Within PBEsol, SnGe2N4 (Fd-3m) is found to have an effective mass of electrons of 0.15 m_0.
Mg2Zn3STe4 (No. 160) was studied in MS0, where its effective mass of electrons equals 0.14 m_0.